DFT results

Within DD-PBE0 on HSE06 geometries, a germanium atom occupying a silicon lattice site paired with a carbon atom occupying an oxygen lattice site in α-quartz O₂Si (space group No. 154) (charge -1, spin 1/2, about C1 symmetry, nucleus: O with 2 Si at 1.61 to 1.62 Å, 3.53 Å from the atom with the most spin) is found to have a ¹⁷O isotropic hyperfine coupling constant of -3.12 MHz, an anisotropic ¹⁷O hyperfine coupling constant b (A∥ = a + 2b) of -0.69 MHz, a CQ(¹⁷O) of -5.68 MHz and a net unpaired spin inside the atomic Voronoi polyhedron of 0.009 electrons.

Fluorine at an interstitial site paired with a carbon atom occupying an oxygen lattice site in baddeleyite-type HfO₂ (charge 0, spin 1/2, on the O site with 3 Hf at a mean 2.08 Å, about C1 symmetry, nucleus: O with 1 C at 1.44 Å and 3 Hf at 2.11 to 2.21 Å, 1.44 Å from the atom with the most spin) was studied in DD-PBE0 on HSE06 geometries (remark: a lower, rearranged state exists), where its ¹⁷O isotropic hyperfine coupling constant equals -14.5 MHz, its anisotropic ¹⁷O hyperfine coupling constant b (A∥ = a + 2b) equals -18.0 MHz, its CQ(¹⁷O) equals -6.42 MHz and its net unpaired spin inside the atomic Voronoi polyhedron equals 0.105 electrons.